First-principles data

r2SCAN meta-GGA predicts that YMgAu in No. 189 has a calculated band-gap energy of 0.00 eV. HSE06 hybrid DFT gives Cu3AsTe4 in No. 121 a calculated band-gap energy of 0.00 eV. HSE06+D3 gives Cu2HgSiTe2Se2 in No. 5 a calculated band-gap energy of 0.98 eV. SCAN predicts that LiTaO2 in No. 194 has a calculated band-gap energy of 2.15 eV.